formula	space group	system	functional	remark	isotropic ¹⁷⁷Hf hyperfine coupling a [MHz]	axial ¹⁷⁷Hf hyperfine coupling b (A∥ = a + 2b) [MHz]
monoclinic HfO2	#14	complex of nitrogen in an interstitial position and tantalum at the hafnium position (N_i–Ta_Hf), charge -3, spin 1/2, about C1 symmetry, nucleus: Hf with 7 O at 2.03 to 2.60 Å and 1 N at 2.23 Å, 3.42 Å from the atom with the most spin	r2SCAN on HSE06 geometries	hardly checked against measurements for such a metal; the isotropic part lacks core polarization	94.3	-0.78